crystal; space group; system; theory; remark; ΔEf [eV per atom]; observed
YSc3C2S2; P3m1; -; HSE06; -; -1.48; -
Al2Li4S7SeTl2; P1, No. 1; -; PBEsol; -; -0.95; -
Au2BaBiSb; P4/nmm, No. 129; -; PET-OMAD-S (machine-learned potential); -; -0.58; -
Hf4S3Te5; Cm, No. 8; -; TM; doubtful: it includes the strain energy of another functional's geometry; -1.14; -
Cd2MgZnO4; P1; -; WC; doubtful: it includes the strain energy of another functional's geometry; -1.50; -
AgSn4; P4/nbm, No. 125; -; r2SCAN; -; 0.14; -
Co4Fe3Ni4Pd4Pt5; I4mm, No. 107; -; r2SCAN; doubtful: it includes the strain energy of another functional's geometry; -0.09; -
HfO8TiV2; Cmmm, No. 65; -; PBEsol; -; -2.81; -
ScSbS3; C2/m; -; r2SCAN; doubtful: it includes the strain energy of another functional's geometry; -1.10; -
BiBr3; R-3, No. 148; -; PET-OMAD-S+D3(BJ) (machine-learned potential); -; -0.99; BiBr3 (P21/c): formation enthalpy = -63 kcal/mol (298 K)
La4Pd4ZnSn3; Pm; -; HSE06; -; -1.01; -
SSe3Sn2; Pmn2_1, No. 31; ultrathin sheet, 1-layer; PET-OMat-S+D3(BJ) (machine-learned potential); -; -0.33; -
IrRh2Co3Ni2; C2/m; -; PBEsol; -; 0.05; -
Al3PtTaTi; P6_3mc, No. 186; -; BEEF-vdW; -; -0.61; -
As3Ga4In6P5Sb2; Cm, No. 8; -; MS0; doubtful: it includes the strain energy of another functional's geometry; -0.20; -
ZrAu; P4/nmm; -; MS-PBEl; doubtful: it includes the strain energy of another functional's geometry; -0.64; -
FeCoNi3; Cmcm; -; MACE-MPA-0 (machine-learned potential); -; -0.05; -
Ge3Sn; R3m, No. 160; -; r2SCAN; -; 0.05; -
Ag2GeS3; P21/c; -; MACE-MPA-0 (machine-learned potential); -; -0.23; Ag2GeS3 (Cmc21): formation enthalpy = -198 kJ/mol (298 K, EMF)
Cd2O7V2; C2/m, No. 12; -; r2SCAN+D3(BJ); -; -2.16; -
MnZr4; I4/m, No. 87; -; r2SCAN; -; 0.05; -
Cr8Ru5; R-3m, No. 166; -; r2SCAN; -; 0.27; -
AgCoF4; Cmmm; -; HSE06; not the ground state; -1.91; -
AlHf4P; I422, No. 97; -; MACE-MPA-0 (machine-learned potential); -; -0.65; -